DFT-HSE06 gives a P atom occupying a S lattice site in AgInGeS₄ (I4̄) (1 of 20 replaced) a substitutional energy of 1.85 eV.